tetragonal aluminum orthovanadate [I-4, no. 82] by r²SCAN -> volumetric mass density 1.92 g cm⁻³, energy relative to the most stable decomposition products 39 meV/atom, cohesion energy 6.08 eV atom⁻¹
monoclinic Cd2SrTeO6 [Pc, no. 7] by r2SCAN+rVV10 -> volumetric mass density 6.83 g cm⁻³, energy relative to the most stable decomposition products 20 meV/atom, cohesion energy 4.21 eV atom⁻¹
trigonal cadmium indium sulfide Cd3In2S6 [P3m1, no. 156] by r2SCAN+rVV10 -> volumetric mass density 4.73 g cm⁻³, energy relative to the most stable decomposition products 82 meV/atom, cohesion energy 3.25 eV atom⁻¹
SrBiSe2F [P4/nmm] by r2SCAN+rVV10 -> volumetric mass density 6.32 g cm⁻³, energy relative to the most stable decomposition products 7 meV/atom, cohesion energy 4.13 eV atom⁻¹
tetragonal cesium calcium bromide Cs2CaBr4 [I4/mmm, no. 139] by r²SCAN -> volumetric mass density 3.57 g cm⁻³, energy relative to the most stable decomposition products -1 meV/atom, cohesion energy 3.45 eV atom⁻¹
tetragonal lanthanum ruthenium boride LaRuB [P4/nmm, no. 129] by PBE -> volumetric mass density 6.64 g cm⁻³, energy relative to the most stable decomposition products 103 meV/atom, cohesion energy 6.09 eV atom⁻¹, electronic density of states at the Fermi level N(EF) 0.88 per eV per atom
orthorhombic sodium aluminum fluoride NaAl2F7 [Cmcm, no. 63] by r²SCAN -> volumetric mass density 2.98 g cm⁻³, energy relative to the most stable decomposition products 7 meV/atom, cohesion energy 5.15 eV atom⁻¹
TiAuIn [P63/mmc], no spin by r²SCAN -> volumetric mass density 10.80 g cm⁻³, cohesion energy 3.81 eV atom⁻¹, electronic density of states at the Fermi level N(EF) 0.964 per eV per atom
hexagonal europium difluoride [P63mc, no. 186] by r²SCAN -> volumetric mass density 6.59 g cm⁻³, energy relative to the most stable decomposition products 89 meV/atom, cohesion energy 5.31 eV atom⁻¹; vs experimental value: EuF2 (cubic, Fm-3m): density 6.5 g/cm³
rhombohedral bismuth tin telluride Bi2SnTe4 [R-3m, no. 166] by PBE -> volumetric mass density 7.06 g cm⁻³, energy relative to the most stable decomposition products -4 meV/atom, cohesion energy 2.81 eV atom⁻¹; vs experimental value: density 7.49 g/cm³ (trigonal, calculated from lattice parameters)
tetragonal cadmium(II) sulfate [I-4, no. 82] by r²SCAN -> volumetric mass density 3.95 g cm⁻³, energy relative to the most stable decomposition products 81 meV/atom, cohesion energy 4.02 eV atom⁻¹; vs experimental value: CdSO4 (rhombic, Pmn21): density 4.69 g/cm³
tetragonal CuBa2TeO6 [I4/mmm, no. 139] by r2SCAN+rVV10 -> volumetric mass density 6.95 g cm⁻³, energy relative to the most stable decomposition products -20 meV/atom, cohesion energy 4.90 eV atom⁻¹